| Compound | Space group | Method | Result |
|---|---|---|---|
| BaIn2ThCl8 | Pmmm | r2SCAN+rVV10 | formation energy -2.12 eV per atom |
| Ag₄CoF₇ | #2 | r2SCAN+U | mean Bader charge (Ag) 0.78 e; mean Bader charge (Co) 1.94 e; mean Bader charge (F) -0.73 e |